First-principles data

According to hybrid DFT (HSE06), V$_5$Ge (Cmmm) has a Θ$_D$ (elastic) of 491.8 K.
According to DFT (PBEsol), InGa5NPBi4 (Pmm2) has a Θ$_D$ (elastic) of 207.1 K.
According to DFT (PBEsol), LuScAsTe (R3m) has a Θ$_D$ (elastic) of 299.7 K.
At the DFT (PBEsol) level, Mg6CdO7 (I4/mmm) shows a Θ$_D$ (elastic) of 729.9 K.
At the DFT (PBEsol) level, SrCaSbI (R3m) shows a Θ$_D$ (elastic) of 183.8 K.
At the DFT (PBEsol) level, TaW$_3$CN$_3$ (Pmm2) shows a Θ$_D$ (elastic) of 581.8 K.
At the hybrid DFT (HSE06) level, SrNb$_2$O$_6$ (C2/m) shows a Θ$_D$ (elastic) of 439.5 K.
At the DFT (PBEsol) level, Li3H2F (P-3m1) shows a Θ$_D$ (elastic) of 917.2 K.
At the DFT (PBEsol) level, SrIn$_4$AgPd$_2$ (Immm) shows a Θ$_D$ (elastic) of 220.1 K.
At the DFT (PBEsol) level, Y2In3Ga3N8 (P3m1) shows a Θ$_D$ (elastic) of 359.9 K.
According to DFT (PBEsol), SrCa2TeO6 (R-3) has a Θ$_D$ (elastic) of 474.8 K.
At the DFT (PBEsol) level, ZrV$_2$C (Cmcm) shows a Θ$_D$ (elastic) of 583.8 K.
According to DFT-LDA, NaLiZnSe2 (P3m1) has a Θ$_D$ (elastic) of 276.8 K.
At the PET-OMAD-S (machine-learned potential) level, In$_4$AlPAs$_4$ (Imm2) shows a Θ$_D$ (elastic) of 258.4 K.
According to DFT (PBEsol), NaBHfO4 (I-4) has a Θ$_D$ (elastic) of 338.9 K.
According to DFT (PBEsol), Ag$_2$Hg$_2$Sc$_2$TeS$_5$ (P1) has a Θ$_D$ (elastic) of 151.9 K.
At the DFT (PBEsol) level, CuPb2As3 (Cc) shows a Θ$_D$ (elastic) of 179.5 K.
According to DFT (PBEsol), La$_2$Mn$_2$O$_3$Te$_2$ (Immm) has a Θ$_D$ (elastic) of 308.9 K.
According to DFT (r2SCAN), Sc$_2$SbSe (P4/mmm) has a Θ$_D$ (elastic) of 348.4 K.
At the DFT-LDA level, CsLiTe (P4/nmm) shows a Θ$_D$ (elastic) of 152.7 K.
According to DFT (PBEsol), BaAg$_2$ (P6/mmm) has a Θ$_D$ (elastic) of 168.1 K.
According to DFT (PBEsol), WSi (P4/nmm) has a Θ$_D$ (elastic) of 505.0 K.
According to DFT (PBEsol), TiMoN$_2$ (Pmmn) has a Θ$_D$ (elastic) of 834.1 K.
According to DFT (PBEsol), Sc$_2$SiO$_5$ (I4$_1$/amd) has a Θ$_D$ (elastic) of 753.0 K.
According to PET-OMat-S (machine-learned potential), In2Al3As3Sb2 (Imm2) has a Θ$_D$ (elastic) of 265.0 K.
According to DFT (PBEsol), Zr2V2CN3 (Pm) has a Θ$_D$ (elastic) of 752.0 K.
According to DFT (PBEsol), ScIn$_4$N$_5$ (I4/m) has a Θ$_D$ (elastic) of 524.5 K.
According to DFT (PBEsol), SrIrCuZn (R3m) has a Θ$_D$ (elastic) of 233.0 K.
At the DFT (PBEsol) level, HgZnS$_2$ (Pmn2$_1$) shows a Θ$_D$ (elastic) of 232.2 K.
According to DFT (PBEsol), SrBiAgSe$_3$ (Cmcm) has a Θ$_D$ (elastic) of 177.4 K.
At the DFT (PBEsol) level, Y$_2$ZnAl (P4/mmm) shows a Θ$_D$ (elastic) of 335.7 K.
At the PET-MAD-S 1.6 (machine-learned potential) level, Sr$_2$CaSnSe$_4$ (P2/m) shows a Θ$_D$ (elastic) of 276.8 K.